DFT results

## Cu14AlSn (#38)
HISS results
density of states within about 0.4 eV of the Fermi level: 0.217 states/eV per atom

## Co3Pd2CuSe8 (#160), Pt replacing Pd (PtPd) (4-fold site), on 1 of 4 sublattice sites
r²SCAN results
density of states within about 0.4 eV of the Fermi level: 0.415 states/eV per atom

## Sr4SbP2 (#122)
r²SCAN results
density of states within about 0.4 eV of the Fermi level: 0.782 states/eV per atom

## Ba3Sr2Sb3 (P63/mcm), Ca substituting for Sr, 1 in 12
SOGGA11 results
density of states within about 0.4 eV of the Fermi level: 0.482 states/eV per atom

## La2Pd4Ga3Si (#21), Zn replacing Ga (ZnGa) (4-fold site), on 1 of 9 sublattice sites
r²SCAN+D3(BJ) results
density of states within about 0.4 eV of the Fermi level: 0.548 states/eV per atom

## Sb3Se4, neutral Sb vacancy defect (VSb) (site 1 of 2) in a sheet, 28-atom supercell
LDA results
density of states within about 0.4 eV of the Fermi level: 0.179 states/eV per atom

## CoPtGe2 (#11), Ru replacing Co (RuCo), on 1 of 8 sublattice sites
vdW-DF2 results
density of states within about 0.4 eV of the Fermi level: 0.353 states/eV per atom

## AlB2-type molybdenum diboride, Lu replacing Mo (LuMo), dopant: Lu, 12.5%
PBEsol results
density of states within about 0.4 eV of the Fermi level: 0.429 states/eV per atom

## Ge2Se3 (#166), Sb replacing Se (SbSe) (6-fold site), on 1 of 21 sublattice sites
PBEsol results
density of states within about 0.4 eV of the Fermi level: 0.421 states/eV per atom

## Nb3Mn8Si (#156), neutral Nb vacancy defect (VNb) (next to 12 Mn and 4 Nb), 36-atom supercell
optPBE-vdW results
remark: doubtful
density of states within about 0.4 eV of the Fermi level: 1.337 states/eV per atom
spin polarisation near the Fermi level: 5.45 %
net spin moment of the cell: 3.333 μB
largest spin moment on one atom: 1.344 μB

## TiNb2Ru4Al (#166), neutral Ru vacancy defect (VRu) (next to 3 Al, 4 Nb and 1 Ti), 32-atom supercell
HSE06 results
density of states within about 0.4 eV of the Fermi level: 0.217 states/eV per atom

## La5Pt2Sn (Fmmm), neutral La-on-Pt antisite (site 1 of 2), 32-atom cell
rev-vdW-DF2 results
density of states within about 0.4 eV of the Fermi level: 1.042 states/eV per atom

## PdCuAsO (#129), neutral Pd vacancy defect (VPd), 32-atom supercell
r²SCAN-L results
density of states within about 0.4 eV of the Fermi level: 0.441 states/eV per atom

## Mg4Ag5Bi (P4/mmm)
rVV10 results
remark: doubtful
density of states within about 0.4 eV of the Fermi level: 0.278 states/eV per atom

## Ru2GaB (#15)
rev-vdW-DF2 results
density of states within about 0.4 eV of the Fermi level: 0.440 states/eV per atom

## Zr4PtSi (#124), Ta replacing Zr (TaZr), dopant: Ta, 6.25%
r²SCAN results
density of states within about 0.4 eV of the Fermi level: 0.889 states/eV per atom

## LiSr4Fe3O12 (#229), neutral Sr vacancy defect (VSr), 40-atom supercell
r²SCAN results
density of states within about 0.4 eV of the Fermi level: 0.463 states/eV per atom
net spin moment of the cell: 22.87 μB
largest spin moment on one atom: 2.505 μB

## Sc8Si3Te4Se (#166), Bi replacing Sc (BiSc) (next to 3 Si and 3 Te), on 1 of 16 sublattice sites
HSEsol results
density of states within about 0.4 eV of the Fermi level: 0.255 states/eV per atom

## VHf3TaS10 (#156), neutral Hf interstitial (Hf_i), 45-atom supercell
r²SCAN+D3(BJ) results
density of states within about 0.4 eV of the Fermi level: 0.392 states/eV per atom
spin polarisation near the Fermi level: 33.18 %
largest spin moment on one atom: 1.393 μB

## YScSe2 (#8)
PBEsol results
density of states within about 0.4 eV of the Fermi level: 0.451 states/eV per atom
shear modulus (Hill average): 50.72 GPa
Young's modulus (Hill average): 127.5 GPa
Poisson's ratio (Hill average): 0.257
longitudinal speed of sound in a polycrystal: 5.244 km/s
transverse speed of sound in a polycrystal: 2.998 km/s

## ordered LaP0.2Sb0.8 (#139)
r²SCAN results
density of states within about 0.4 eV of the Fermi level: 0.123 states/eV per atom

## La4AgZn3 (#123)
MVS results
density of states within about 0.4 eV of the Fermi level: 0.941 states/eV per atom

## Co2AgAl2 (R3m), neutral Co-on-Ag antisite, 35-atom cell
r²SCAN results
density of states within about 0.4 eV of the Fermi level: 0.516 states/eV per atom
spin polarisation near the Fermi level: -34.93 %
net spin moment of the cell: 22.57 μB
largest spin moment on one atom: 1.884 μB

## TiNbSe4 (C2/m)
r²SCAN results
density of states within about 0.4 eV of the Fermi level: 0.420 states/eV per atom

## Pd3S4 (#227), neutral S antisite on the Pd site (SPd) (6-fold site), 56-atom supercell
r²SCAN results
density of states within about 0.4 eV of the Fermi level: 0.439 states/eV per atom

## MnCo5Ga6 (#71), neutral Mn antisite on the Co site (MnCo) (site 2 of 3), 24-atom supercell
PBEsol results
remark: doubtful
density of states within about 0.4 eV of the Fermi level: 0.679 states/eV per atom
spin polarisation near the Fermi level: -31.95 %
net spin moment of the cell: 3.445 μB
largest spin moment on one atom: 2.429 μB

## IrSn2Pb2 (Pnc2)
LAK results
density of states within about 0.4 eV of the Fermi level: 0.436 states/eV per atom
energy of mixing from IrSn4 and IrPb4 in the P4/nbm structure: 12.67 meV/atom

## Cu2VSe3S (#8)
MS0 results
density of states within about 0.4 eV of the Fermi level: 0.584 states/eV per atom

## Si5CGe4 (#1)
LDA results
density of states within about 0.4 eV of the Fermi level: 0.062 states/eV per atom

## TaWS4 (#187), neutral W vacancy defect (VW), 24-atom supercell
rev-vdW-DF2 results
density of states within about 0.4 eV of the Fermi level: 0.647 states/eV per atom

## ZrTi4Fe5 (P4/mmm), neutral Ti-on-Zr antisite, 40-atom cell
r²SCAN results
remark: doubtful
density of states within about 0.4 eV of the Fermi level: 0.366 states/eV per atom

## TiPd14Sn (#123), neutral Pd vacancy defect (VPd) (site 1 of 5), 32-atom supercell
r²SCAN+D3(BJ)-ATM results
density of states within about 0.4 eV of the Fermi level: 0.950 states/eV per atom